Simulation summary

amorphous carbon-doped silicon oxide (SiCOH) with a methyl/Si molar ratio of one third (represented by Si30C10O55H30), reaction Si-O + H2 → Si-H + H-O of one molecule with one Si-O bond, encounter complex before reaction at one typical 1.6 Å bond, first shell of attacked Si: 4 O, of departing O: 2 Si, angle at O 164°
functional: r2SCAN+rVV10
remark: the glass is a bond-switching model
distance from the attacked Si to the leaving O: 1.60 Å
distance from the attacked Si to the molecule's attacking H: 4.08 Å
distance from the molecule's attacking H to the transferred H: 0.74 Å
distance from the leaving O to the transferred H: 4.10 Å

(110) surface of molybdenum with a 2×1 superstructure of oxygen in threefold hollows at half-monolayer coverage, C atom (bonded to O and 2 C; one of 2 alike) of intact adsorbed acetylacetone (enol), adsorbate coverage of 0.89 per nm²
functional: RPBE ΔSCF on r2SCAN+rVV10 geometries
remark: not checked against measurements; at best metastable, as a reacted form is lower
core-level C 1s binding-energy shift (relative to C bonded to O and 2 C in gaseous Hacac, 1.31, 1.38 and 1.49 Å from its heavy neighbours, after adding the adsorbate-free surface's work function): -1.94 eV

clean (110) facet of W, reaction [C4H7O]* + Hf(MeCp)2Me(OMe) → Me* + [C4H7O]Hf(MeCp)2(OMe)* (Hf(MeCp)2Me(OMe) = methoxo(methyl)bis(methylcyclopentadienyl)hafnium) at a full inhibitor layer of butanal (bound by butanal → C4H7O* + ½ H2; 4.0 per nm²), at a gas pressure of 10 Pa, in a 1.48 nm² simulation cell
functional: transition-state theory on rev-vdW-DF2//r2SCAN+rVV10
remark: not checked against measurements; from a constrained structure, not a true saddle; with estimated vibrations
log10 of the rate constant of the reaction from the adsorbed state in s⁻¹ (250 °C): -14.3

reaction C2* → 2 C* on Si-terminated ZrSi2(021) (axes c < a < b)
functional: harmonic transition-state theory on optB88-vdW//rev-vdW-DF2
remark: the same calculation in rev-vdW-DF2 missed its lab check on barriers; a much lower path may exist
log10 of the forward rate constant in s⁻¹ (200 °C): -9.7
log10 of the forward rate constant in s⁻¹ (300 °C): -5.7
log10 of the forward rate constant in s⁻¹ (400 °C): -3.0
log10 of the backward rate constant in s⁻¹ (300 °C, per site at unit coverages): -10.8